Calculations on near-interfacial V_O defect with one N atom added, a-SiO₂ on a-InGaZnO₄, model #2 (3.2 angstroms inside the InGaZnO₄ (amorphous) from interface 1) with DFT (r2SCAN) (remark: one site in one model; the same calculation in HSE06 missed its lab check) yield a +1/-1 trap level above the valence band edge of amorphous InGaZnO₄ of 0.34 eV.

Calculations on O vacancy with added N near the amorphous Al₂O₃/amorphous InGaZnO₄ interface (0.4 angstroms inside the Al₂O₃ (amorphous) from interface 2) with DFT (r2SCAN) (remark: one site in one model; a metastable level in HSE06; the same calculation in HSE06 missed its lab check) yield a 0/-1 trap level above the valence band edge of amorphous InGaZnO₄ of 0.95 eV.